Calculated properties

Formula, Case, Theory, Remark, C_Q(¹⁷O) [MHz]
a-InGaZnO₄ at a low density of 4.75 g/cm³, "O atom (bonded to 2 In and 2 Zn; 3.69 Å from the defect) at an O vacancy holding one H (charge +1; as H on metal; the missing O was bonded to 2 In and 1 Ga; nearest metals Ga at 1.9 Å, In at 2.4 Å, In at 2.9 Å, Zn at 3.3 Å and Zn at 4.0 Å)", LAK on r²SCAN geometries, such values missed their lab check; a learned potential made the glass, -2.39